trigonal ordered Mg$_{0.5}$Cd$_{0.5}$S (space group P3m1, no. 156) / HSE06 / atomic volume: 24.1 Å³ per atom
orthorhombic Mo3 Ta3 W2 (space group Immm, no. 71), +2.4% uniaxial strain along [010], other dimensions held / EAM (force field) / elastic strain energy: 10.97 meV per atom / uniaxial stress (+ tensile, − compressive): 8.716 GPa
orthorhombic Mo4 Nb2 W1 (space group Fmm2, no. 42) / PET-OMat-S (machine-learned potential) / atomic volume: 16.5 Å³ per atom
AgAu5P (space group P4/mmm) / PBEsol (remark: without LO-TO splitting) / highest Γ-point phonon frequency: 216 cm-1
trigonal As2 Ga4 N1 P1 (space group P3m1, no. 156), at 2 GPa / HSE06 / average DOS within approximately ±0.2 eV of the Fermi level: 0.035 states/eV per atom
triclinic C$_{6}$H$_{6}$N$_{2}$O$_{2}$Te (space group P-1, no. 2) / rVV10 / E$_{f}$: -0.15 eV per atom
rhombohedral S2 Sn1 Sr1 (space group R-3m, no. 166) / mBEEF / effective mass of electrons: 0.33 m_0
C4H8N2Se4 (space group C2/m) / r2SCAN+D3(BJ) / atomic volume: 15.4 Å³ per atom
Na2ZrSeO6 (space group R-3), +1% biaxial strain in the (0001) plane / MS1 / theoretical lowest direct band-gap energy E$_{dir}$: 2.195 eV
Ta4MoSe10 (space group R3m) / SG4 / average DOS within approximately ±0.4 eV of the Fermi level: 0.531 states/eV per atom
Mo4S3SeTe4 (space group P3m1) / rev-vdW-DF2 / atomic volume: 21.6 Å³ per atom
SrSnSb2O8 (space group C2/m) / rSCAN (remark: doubtful: it includes the strain energy of another functional's geometry) / E$_{f}$: -1.82 eV per atom